Computed values

According to HSE06, the B–Mg complex (BSi–MgSi) in 4H-silicon carbide (4H polytype, charge 0, spin 3/2, on the quasi-cubic site of Si and the quasi-cubic site of Si, about C1 symmetry, nucleus: Mg with 4 C at 2.12 to 2.16 Å, part of the defect, 2.12 Å from the atom with the most spin) (remark: the ground state is unsure; the isotropic part lacks core polarization) has an isotropic ²⁵Mg hyperfine coupling a of 8.00 MHz and an axial ²⁵Mg hyperfine coupling b (A∥ = a + 2b) of -0.32 MHz. At the HSE06 level, the Mg–Zr complex (MgAl–ZrAl) in alpha-aluminum oxide (charge -1, spin 1/2, about C1 symmetry, nucleus: Mg with 6 O at 1.92 to 2.13 Å, part of the defect, 2.83 Å from the atom with the most spin) (remark: the isotropic part lacks core polarization) shows an isotropic ²⁵Mg hyperfine coupling a of 0.18 MHz and an axial ²⁵Mg hyperfine coupling b (A∥ = a + 2b) of -0.21 MHz. According to r²SCAN on HSE06 geometries, the Mg–O complex (MgGa–OP) in zinc-blende gallium(III) phosphide in F$\bar{4}$3m, cubic (charge -1, spin 1/2, about Cs symmetry, nucleus: Mg with 1 O at 2.00 Å and 3 P at 2.53 to 2.54 Å, part of the defect, 3.41 Å from the atom with the most spin) (remark: the isotropic part lacks core polarization) has an isotropic ²⁵Mg hyperfine coupling a of -1.50 MHz and an axial ²⁵Mg hyperfine coupling b (A∥ = a + 2b) of -0.37 MHz. At the r²SCAN on HSE06 geometries level, Mg-site Os (OsMg) in periclase (magnesia) (charge -1, spin 1/2, about D4h symmetry, nucleus: Mg with 6 O at 2.08 to 2.13 Å, 2.94 Å from the atom with the most spin, mean of 4 alike) (remark: the isotropic part lacks core polarization) shows an isotropic ²⁵Mg hyperfine coupling a of -0.48 MHz and an axial ²⁵Mg hyperfine coupling b (A∥ = a + 2b) of -0.13 MHz.